Relaxed structures from a DFT study of interstitial Li at the P core of the 30° Shockley partial in GaP (F-43m)

They can include metastable forms and reference structures, such as a clean host or a free molecule. Learned potentials proposed many of the starting structures, and made any amorphous part.

The defect in the dipole's cell (Ga288LiP288, net moment 1 μB), relaxed in r2SCAN:
577
Lattice="20.6184 -18.908 0.9328 19.5518 18.908 -0.8187 0 0 15.4207" pbc="T T T"
P 12.016 9.047 -0.348
Ga 27.624 9.827 -0.273
P 16.537 5.896 -0.179
Ga 25.443 6.671 -0.196
P 18.742 9.033 -0.157
P 25.413 9.028 -0.199
Ga 14.262 9.825 -0.226
Ga 20.97 9.814 -0.15
P 14.285 12.19 -0.199
Ga 23.29 3.53 -0.094
P 23.225 5.888 -0.146
Ga 18.77 6.675 -0.146
P 20.969 12.174 -0.115
Ga 16.528 12.97 -0.125
Ga 23.191 12.956 -0.141
P 23.208 15.317 -0.066
Ga 14.632 0.393 0.04
P 16.587 15.33 -0.041
Ga 18.826 16.131 -0.013
P 12.474 -0.445 0.115
Ga 25.827 -2.747 0.227
Ga 12.497 -2.814 0.268
Ga 10.32 -6.066 0.449
P 30.426 -3.447 0.387
Ga 30.408 -5.833 0.478
P 10.35 -3.75 0.451
P 8.072 -6.74 0.576
Ga 5.864 -2.805 0.697
Ga 32.694 -2.7 0.826
P 5.889 -0.421 0.838
Ga 3.741 0.421 0.939
P 39.623 -0.408 1.067
Ga 37.425 0.397 1.122
P 32.868 -0.355 1.23
P 4.051 2.77 1.163
Ga 6.315 3.539 1.203
P 6.386 5.9 1.327
Ga 33.164 3.602 1.443
P 33.201 5.951 1.48
Ga 8.636 6.677 1.482
P 9.219 -0.609 1.618
P 11.002 2.7 1.597
P 30.953 2.886 1.609
Ga 28.76 6.728 1.611
P 28.745 9.073 1.633
Ga 10.896 9.865 1.553
Ga 13.232 3.536 1.717
P 13.168 5.896 1.65
P 26.561 5.901 1.723
Ga 15.409 6.681 1.734
P 15.389 9.042 1.715
Ga 24.304 9.811 1.738
P 17.732 2.747 1.832
P 24.407 2.746 1.838
Ga 19.955 3.531 1.845
Ga 26.616 3.539 1.776
P 19.888 5.889 1.79
Ga 22.113 6.671 1.782
P 22.082 9.03 1.774
Ga 17.626 9.821 1.768
P 17.637 12.182 1.804
P 24.298 12.169 1.769
Ga 19.868 12.968 1.823
P 28.887 -0.391 1.881
Ga 24.537 0.387 1.935
P 19.913 15.329 1.905
Ga 22.139 16.127 1.888
P 15.676 -0.404 2.008
P 22.325 -0.404 1.971
Ga 11.318 0.37 1.967
Ga 17.879 0.391 1.978
P 18.005 -16.142 2.123
Ga 20.226 -15.341 2.093
P 20.235 -3.544 2.105
Ga 15.787 -2.764 2.123
Ga 22.458 -2.761 2.107
P 20.293 -12.981 2.166
Ga 15.863 -12.182 2.223
Ga 22.522 -12.193 2.177
P 15.868 -9.827 2.246
P 22.548 -9.832 2.203
Ga 18.088 -9.044 2.203
Ga 24.783 -9.05 2.247
P 18.068 -6.686 2.186
P 24.778 -6.689 2.219
Ga 20.291 -5.903 2.17
P 13.585 -3.569 2.207
P 26.973 -3.535 2.197
Ga 29.205 -2.709 2.238
Ga 30.94 0.628 2.242
Ga 13.619 -5.929 2.255
Ga 27.014 -5.895 2.287
Ga 9.199 -2.904 2.305
P 29.278 -9.855 2.386
Ga 11.424 -9.087 2.366
P 11.415 -6.742 2.388
P 31.533 -6.664 2.44
Ga 6.962 -5.961 2.518
P 6.978 -3.607 2.572
Ga 7.195 0.36 2.627
Ga 33.787 -5.909 2.651
P 33.838 -3.548 2.736
Ga 36.102 -2.777 2.829
P 2.708 -0.41 2.864
Ga 0.516 0.404 2.92
P 36.334 -0.419 3.034
Ga 34.142 0.362 3.129
P 7.521 2.713 3.147
P 34.247 2.752 3.328
Ga 9.825 3.524 3.421
P 9.781 5.882 3.447
Ga 32.097 6.723 3.427
Ga 29.887 3.696 3.548
P 29.859 6.02 3.54
P 12.021 9.055 3.509
Ga 12.032 6.681 3.553
Ga 14.265 9.834 3.631
Ga 27.634 9.835 3.579
P 14.367 2.74 3.684
P 27.728 2.757 3.697
Ga 16.602 3.534 3.741
P 16.534 5.893 3.677
P 23.231 5.891 3.708
Ga 18.768 6.674 3.711
Ga 25.449 6.682 3.656
P 18.744 9.034 3.698
P 25.419 9.04 3.655
Ga 20.974 9.819 3.705
P 14.281 12.199 3.659
P 20.982 12.181 3.739
Ga 16.524 12.973 3.735
Ga 23.207 12.968 3.713
Ga 27.802 0.374 3.825
P 21.077 2.744 3.783
Ga 23.291 3.531 3.76
P 16.576 15.333 3.825
P 23.254 15.334 3.783
Ga 18.815 16.13 3.848
P 19.003 -0.401 3.908
P 25.606 -0.405 3.902
Ga 14.52 0.387 3.903
Ga 21.211 0.387 3.889
P 21.326 -16.137 4.014
Ga 23.561 -15.335 4.027
Ga 19.115 -2.759 4.023
P 12.3 -0.423 3.974
Ga 16.901 -15.348 4.068
P 16.961 -12.984 4.135
P 23.637 -12.977 4.107
Ga 19.181 -12.194 4.103
P 19.198 -9.832 4.128
Ga 21.425 -9.047 4.127
P 21.411 -6.688 4.107
Ga 16.953 -5.906 4.114
Ga 23.642 -5.907 4.132
P 16.902 -3.548 4.054
P 23.588 -3.549 4.058
Ga 12.452 -2.785 4.119
Ga 25.817 -2.755 4.091
Ga 25.879 -12.199 4.173
P 25.916 -9.833 4.187
Ga 14.758 -9.05 4.184
P 14.738 -6.695 4.174
P 28.171 -6.666 4.241
P 30.44 -3.445 4.237
P 12.546 -9.842 4.271
Ga 28.159 -9.043 4.29
Ga 10.277 -5.925 4.301
Ga 30.413 -5.832 4.332
P 10.245 -3.55 4.297
P 8.068 -6.719 4.43
Ga 5.931 -2.789 4.546
P 6.139 -0.411 4.649
Ga 32.73 -2.733 4.67
Ga 3.906 0.399 4.749
Ga 31.008 0.625 4.723
P 39.578 -0.408 4.942
Ga 37.377 0.398 5.007
Li 8.754 1.395 5.037
P 4.079 2.761 5.003
P 33.057 -0.413 5.076
Ga 6.328 3.54 5.075
P 6.395 5.902 5.167
Ga 33.185 3.609 5.278
P 33.208 5.956 5.334
P 30.988 2.87 5.426
Ga 8.643 6.669 5.353
Ga 10.897 9.865 5.412
P 10.968 2.702 5.479
P 13.158 5.886 5.512
Ga 28.755 6.74 5.491
P 28.743 9.083 5.497
Ga 13.239 3.523 5.582
Ga 26.608 3.544 5.612
P 19.889 5.889 5.644
P 26.557 5.906 5.579
Ga 15.404 6.675 5.59
Ga 22.113 6.671 5.635
P 15.387 9.037 5.568
P 22.082 9.029 5.629
Ga 17.626 9.818 5.623
Ga 24.303 9.811 5.594
P 24.296 12.168 5.629
P 29.064 -0.341 5.727
P 17.731 2.747 5.688
P 24.4 2.747 5.694
Ga 19.955 3.53 5.7
P 17.642 12.179 5.656
Ga 19.873 12.969 5.675
Ga 22.156 16.132 5.731
P 15.668 -0.403 5.831
P 22.302 -0.406 5.841
Ga 17.874 0.39 5.812
Ga 24.504 0.388 5.815
P 19.927 15.331 5.751
Ga 11.232 0.342 5.936
P 17.996 -16.141 5.982
Ga 20.221 -15.342 5.952
P 20.291 -12.981 6.023
Ga 22.52 -12.189 6.035
P 18.065 -6.684 6.046
Ga 20.288 -5.903 6.029
P 13.57 -3.56 6.043
P 20.23 -3.545 5.965
P 26.995 -3.518 6.049
Ga 15.775 -2.762 5.968
Ga 22.453 -2.762 5.966
Ga 15.868 -12.178 6.077
P 15.869 -9.823 6.105
P 22.55 -9.828 6.058
Ga 18.088 -9.042 6.061
Ga 24.786 -9.046 6.104
P 24.786 -6.682 6.073
Ga 13.614 -5.919 6.101
Ga 27.024 -5.884 6.141
Ga 29.234 -2.677 6.086
P 29.282 -9.861 6.243
Ga 11.419 -9.07 6.2
P 11.405 -6.722 6.199
P 31.531 -6.664 6.298
Ga 9.171 -2.854 6.304
Ga 6.958 -5.958 6.383
Ga 33.783 -5.907 6.517
P 6.963 -3.61 6.458
P 33.826 -3.545 6.614
Ga 36.087 -2.766 6.696
P 9.203 -0.562 6.719
P 2.767 -0.403 6.665
Ga 0.562 0.401 6.736
Ga 7.055 0.338 6.757
P 36.266 -0.403 6.928
Ga 34.056 0.421 7.049
P 7.457 2.715 7.02
P 34.236 2.785 7.193
P 9.768 5.845 7.312
Ga 32.089 6.728 7.279
Ga 9.775 3.461 7.358
Ga 29.893 3.593 7.383
P 29.874 5.951 7.386
Ga 12.014 6.668 7.416
P 12.016 9.045 7.364
Ga 27.624 9.839 7.436
P 27.71 2.773 7.541
P 16.535 5.896 7.533
Ga 25.443 6.675 7.514
P 25.414 9.032 7.511
Ga 14.263 9.825 7.486
P 14.287 12.19 7.512
Ga 27.879 0.421 7.618
P 14.37 2.738 7.552
P 21.072 2.742 7.641
Ga 16.598 3.538 7.595
Ga 23.289 3.53 7.617
P 23.225 5.889 7.565
Ga 18.768 6.674 7.565
P 18.742 9.033 7.554
Ga 20.97 9.815 7.561
P 20.972 12.175 7.596
Ga 16.53 12.97 7.585
Ga 23.194 12.96 7.57
P 23.222 15.32 7.645
P 25.666 -0.393 7.728
P 16.592 15.331 7.669
Ga 18.833 16.131 7.696
P 12.422 -0.429 7.84
P 18.968 -0.4 7.769
Ga 14.592 0.384 7.76
Ga 21.181 0.384 7.752
P 21.34 -16.139 7.86
Ga 16.902 -15.344 7.93
Ga 23.577 -15.342 7.874
P 16.882 -3.543 7.909
P 23.597 -3.544 7.91
Ga 19.099 -2.758 7.878
Ga 25.827 -2.746 7.938
P 16.961 -12.981 7.992
P 23.644 -12.982 7.956
Ga 19.182 -12.193 7.959
Ga 25.886 -12.207 8.024
P 19.202 -9.832 7.983
P 25.917 -9.839 8.04
Ga 14.747 -9.045 8.039
Ga 21.428 -9.046 7.983
P 14.722 -6.687 8.03
P 21.416 -6.686 7.961
Ga 16.94 -5.902 7.97
Ga 23.647 -5.903 7.985
Ga 12.462 -2.797 7.979
P 12.528 -9.825 8.123
Ga 28.159 -9.046 8.146
P 28.169 -6.669 8.096
P 30.426 -3.449 8.097
Ga 10.309 -6.009 8.162
Ga 30.409 -5.834 8.189
P 10.304 -3.691 8.164
P 8.071 -6.728 8.286
Ga 5.883 -2.799 8.419
Ga 32.694 -2.701 8.537
P 5.942 -0.428 8.633
Ga 3.785 0.408 8.649
P 39.638 -0.408 8.775
Ga 37.436 0.396 8.831
P 32.867 -0.356 8.939
P 4.061 2.765 8.869
Ga 6.323 3.537 8.96
P 6.388 5.902 9.03
Ga 33.164 3.603 9.152
P 33.201 5.952 9.187
Ga 8.641 6.663 9.209
P 10.979 2.692 9.338
P 30.953 2.886 9.319
Ga 28.76 6.731 9.32
P 28.744 9.077 9.342
Ga 10.895 9.861 9.267
Ga 13.207 3.527 9.439
P 13.162 5.891 9.366
P 26.561 5.902 9.433
Ga 15.402 6.677 9.446
P 15.387 9.039 9.426
Ga 24.301 9.809 9.449
P 17.723 2.746 9.545
P 24.407 2.746 9.547
Ga 26.616 3.54 9.485
P 19.885 5.887 9.501
Ga 22.11 6.669 9.493
P 22.08 9.027 9.484
Ga 17.624 9.82 9.479
P 17.638 12.182 9.515
P 24.294 12.165 9.481
Ga 19.869 12.968 9.533
P 9.147 -0.589 9.596
P 28.887 -0.392 9.591
Ga 24.536 0.388 9.644
Ga 19.948 3.529 9.556
P 19.919 15.33 9.616
Ga 22.146 16.129 9.599
P 15.645 -0.4 9.732
P 22.324 -0.405 9.679
Ga 11.237 0.357 9.719
Ga 17.857 0.39 9.692
P 18.01 -16.143 9.832
Ga 20.232 -15.344 9.802
P 20.233 -3.544 9.813
Ga 15.768 -2.759 9.836
Ga 22.457 -2.761 9.816
P 20.296 -12.984 9.876
Ga 15.863 -12.181 9.932
Ga 22.525 -12.196 9.888
P 22.55 -9.834 9.912
Ga 18.087 -9.044 9.912
P 18.067 -6.686 9.894
P 24.779 -6.69 9.928
Ga 20.29 -5.903 9.879
P 13.561 -3.555 9.919
P 26.974 -3.536 9.906
Ga 29.205 -2.709 9.948
P 15.868 -9.825 9.954
Ga 24.785 -9.052 9.956
Ga 13.607 -5.914 9.968
Ga 27.014 -5.896 9.997
Ga 30.939 0.628 9.951
P 29.28 -9.864 10.099
Ga 11.417 -9.067 10.076
P 11.4 -6.716 10.101
Ga 9.174 -2.855 10.07
P 31.534 -6.667 10.151
Ga 6.957 -5.966 10.233
P 6.972 -3.622 10.3
Ga 33.786 -5.911 10.362
P 33.838 -3.549 10.445
Ga 36.104 -2.778 10.538
Ga 7.241 0.382 10.504
P 2.729 -0.408 10.578
Ga 0.532 0.401 10.63
P 36.336 -0.419 10.74
Ga 34.143 0.362 10.836
P 7.486 2.723 10.876
P 34.248 2.752 11.036
Ga 32.097 6.723 11.133
Ga 9.769 3.45 11.185
P 9.774 5.84 11.167
P 29.858 6.02 11.249
P 12.016 9.045 11.22
Ga 29.887 3.696 11.257
Ga 12.013 6.667 11.268
Ga 14.259 9.829 11.342
Ga 27.634 9.829 11.291
P 14.352 2.738 11.405
P 27.728 2.757 11.406
P 16.529 5.888 11.389
P 23.231 5.889 11.418
Ga 18.763 6.671 11.421
Ga 25.448 6.68 11.366
P 18.741 9.031 11.408
P 25.418 9.036 11.365
Ga 20.97 9.816 11.416
P 14.279 12.196 11.37
Ga 16.521 12.971 11.444
Ga 23.202 12.965 11.425
Ga 27.802 0.374 11.534
P 21.076 2.743 11.492
Ga 16.588 3.528 11.453
Ga 23.291 3.53 11.469
P 20.978 12.178 11.45
P 16.574 15.332 11.535
P 23.247 15.329 11.5
P 19.003 -0.403 11.612
P 25.607 -0.405 11.61
Ga 14.484 0.384 11.64
Ga 21.21 0.386 11.596
Ga 18.813 16.13 11.555
P 21.332 -16.139 11.724
Ga 23.569 -15.342 11.736
Ga 19.112 -2.76 11.73
P 12.254 -0.418 11.738
Ga 16.903 -15.349 11.776
P 16.962 -12.984 11.843
P 23.641 -12.981 11.817
Ga 19.183 -12.195 11.811
P 19.199 -9.833 11.836
Ga 21.426 -9.049 11.836
P 21.412 -6.689 11.815
Ga 16.952 -5.906 11.822
Ga 23.643 -5.909 11.841
P 23.589 -3.551 11.767
P 16.899 -3.549 11.758
Ga 12.437 -2.773 11.845
Ga 25.817 -2.755 11.8
Ga 25.882 -12.2 11.882
P 25.916 -9.834 11.896
Ga 14.757 -9.049 11.892
P 14.737 -6.695 11.879
P 28.172 -6.666 11.95
P 30.44 -3.445 11.947
P 12.545 -9.842 11.973
Ga 28.16 -9.044 12
Ga 10.27 -5.918 12.034
Ga 30.413 -5.832 12.041
P 8.066 -6.728 12.144
P 10.231 -3.544 12.051
Ga 5.923 -2.798 12.263
Ga 32.73 -2.733 12.379
P 6.114 -0.426 12.416
Ga 31.008 0.624 12.431
Ga 3.899 0.399 12.49
P 39.576 -0.408 12.646
Ga 37.376 0.398 12.713
P 4.079 2.763 12.721
P 33.057 -0.413 12.783
Ga 6.334 3.545 12.785
P 6.39 5.907 12.882
Ga 33.185 3.608 12.985
P 33.209 5.955 13.04
P 30.988 2.87 13.135
Ga 8.641 6.669 13.053
Ga 10.895 9.865 13.12
P 10.941 2.67 13.202
P 13.151 5.875 13.223
Ga 28.756 6.734 13.202
P 28.744 9.076 13.208
Ga 13.193 3.505 13.297
Ga 26.608 3.542 13.322
P 26.556 5.903 13.289
Ga 15.395 6.668 13.3
Ga 22.112 6.668 13.345
P 15.383 9.032 13.279
P 22.08 9.026 13.339
Ga 17.622 9.815 13.333
Ga 24.301 9.805 13.304
P 24.29 12.161 13.34
P 29.064 -0.341 13.437
P 17.733 2.746 13.395
P 24.4 2.746 13.403
Ga 19.956 3.529 13.409
P 19.889 5.887 13.354
P 17.638 12.176 13.366
Ga 19.868 12.966 13.385
Ga 22.142 16.131 13.442
P 15.685 -0.408 13.535
P 22.304 -0.407 13.547
Ga 17.885 0.39 13.518
Ga 24.506 0.387 13.524
P 19.917 15.328 13.463
P 17.996 -16.141 13.692
Ga 20.221 -15.342 13.66
P 20.291 -12.981 13.732
Ga 22.521 -12.19 13.743
Ga 20.289 -5.904 13.737
P 13.581 -3.571 13.747
P 20.232 -3.546 13.672
Ga 15.784 -2.766 13.678
Ga 22.454 -2.763 13.674
Ga 11.174 0.354 13.726
Ga 15.868 -12.18 13.785
P 15.87 -9.825 13.811
P 22.55 -9.829 13.767
Ga 18.089 -9.044 13.769
Ga 24.787 -9.048 13.813
P 18.067 -6.686 13.752
P 24.786 -6.683 13.784
Ga 13.62 -5.929 13.811
Ga 27.024 -5.883 13.85
P 26.995 -3.518 13.758
Ga 29.234 -2.677 13.795
Ga 11.424 -9.089 13.907
P 11.415 -6.745 13.905
P 29.28 -9.86 13.952
P 31.531 -6.664 14.008
Ga 6.954 -5.978 14.093
Ga 9.162 -2.898 14.081
Ga 33.782 -5.907 14.226
P 6.951 -3.63 14.175
P 33.825 -3.545 14.324
Ga 36.085 -2.766 14.405
P 2.734 -0.404 14.382
Ga 0.539 0.404 14.448
Ga 7.072 0.399 14.42
P 36.263 -0.402 14.636
P 7.462 2.732 14.727
P 9.153 -0.601 14.767
Ga 34.054 0.421 14.758
P 34.234 2.786 14.903
Ga 9.758 3.469 15.04
P 9.767 5.851 15.019
Ga 32.092 6.718 14.988
Ga 29.893 3.59 15.093
P 29.875 5.948 15.097
Ga 12.013 6.671 15.12
Ga 27.879 0.42 15.329
P 14.381 2.74 15.251
P 21.074 2.742 15.35
P 27.709 2.772 15.252
Ga 16.606 3.539 15.302
P 25.665 -0.394 15.438
P 18.98 -0.402 15.474
Ga 21.19 0.383 15.46
P 21.333 -16.138 15.573
Ga 16.9 -15.344 15.639
Ga 23.57 -15.339 15.58
P 16.893 -3.548 15.616
P 23.597 -3.544 15.62
Ga 19.107 -2.759 15.587
P 16.96 -12.981 15.701
P 23.64 -12.98 15.668
Ga 19.182 -12.193 15.668
Ga 25.884 -12.206 15.735
P 19.201 -9.832 15.693
Ga 14.751 -9.053 15.748
Ga 21.428 -9.046 15.692
P 14.73 -6.696 15.737
P 21.416 -6.686 15.671
Ga 16.947 -5.907 15.679
Ga 23.647 -5.903 15.695
P 12.533 -9.837 15.832
P 25.916 -9.838 15.754
P 28.167 -6.666 15.806
Ga 28.157 -9.042 15.852
